Calculated properties

With r²SCAN+rVV10, we obtain for hexagonal WC(10-10)/tetragonal BaHI(001) (remark: this method failed a lab check: work of separation) a work of separation of 0.287 J/m². With r²SCAN+rVV10, we obtain for cubic AlP(110)/rhombohedral ZnSnF6(01-12) a work of separation of 1.05 J/m², a shortest distance across of 1.79 Å and an interface dipole of -1.42 eV. Calculations on Fd-3m LuRh2(110) on P-6m2 WC(10-10) with r²SCAN+rVV10 yield a work of separation of 3.95 J/m², a shortest distance across of 1.91 Å and a contact potential of -1.26 eV. With r²SCAN+rVV10, we obtain for hexagonal Zr(0001)/orthorhombic PbO(100) (remark: this method failed a lab check: work of separation) a work of separation of 1.00 J/m². With r²SCAN+rVV10, we obtain for cubic HfC(100)/rhombohedral CsGeI3(11-20) (remark: this method failed a lab check: work of separation) a work of separation of 0.289 J/m². Calculations on orthorhombic MoO3(100)/cubic Mg2Ge(111) with r²SCAN+rVV10 yield a work of separation of 1.37 J/m², a shortest distance across of 1.94 Å and an interface dipole of 3.35 eV. With r²SCAN+rVV10, we obtain for cubic Rb2O(111)/rhombohedral RhF3(0001) a work of separation of 2.45 J/m², a shortest distance across of 1.94 Å and an interface dipole of -4.37 eV. With r²SCAN+rVV10, we obtain for hexagonal NbN(10-10)/rhombohedral Ni3Se2(10-11) a work of separation of 1.26 J/m², a shortest distance across of 1.97 Å and a contact potential of 0.827 eV. Calculations on rhombohedral TlErS2(0001)/rhombohedral KErS2(0001) with r²SCAN+rVV10 yield a work of separation of 1.05 J/m², a shortest distance across of 3.18 Å and an interface dipole of 3.11 eV. Calculations on trigonal Ti2O(10-10)/monoclinic Lu2SiO5(20-1) with r²SCAN+rVV10 (remark: this method failed a lab check: work of separation) yield a work of separation of 1.97 J/m². Calculations on P21/c MoO2(10-1) on R-3c InBO3(10-11) with r²SCAN+rVV10 (remark: this method failed a lab check: work of separation) yield a work of separation of 0.700 J/m². With r²SCAN+rVV10, we obtain for Au(001) bonded to Ta-terminated ε-Fe2N-type Ta2N(10−11) a work of separation of 4.15 J/m², a work of adhesion (at most twice the metal's surface energy) of 2.79 J/m², a contact angle of 0 degrees and a spacing of 1.33 Å. With r²SCAN+rVV10, we obtain for TiAl(101) bonded to N-terminated antiperovskite-type Ti3AlN(001) a work of separation of 3.04 J/m², a work of adhesion (at most twice the metal's surface energy) of 3.04 J/m², a contact angle of 60.9 degrees and a spacing of 2.04 Å. Calculations on tetragonal Ba4Sb2O(001)/cubic Si(100) with r²SCAN+rVV10 yield a work of separation of 1.17 J/m², a shortest distance across of 2.71 Å and an interface dipole of -1.94 eV. With r²SCAN+rVV10, we obtain for tetragonal Zr3GeO8(103)/tetragonal CuAlS2(101) a work of separation of 1.38 J/m², a shortest distance across of 1.75 Å and an interface dipole of -1.57 eV. With r²SCAN+rVV10, we obtain for cubic ScAl3(110)/hexagonal MnSb(10-10) a work of separation of 1.81 J/m², a shortest distance across of 2.81 Å and a contact potential of -1.03 eV.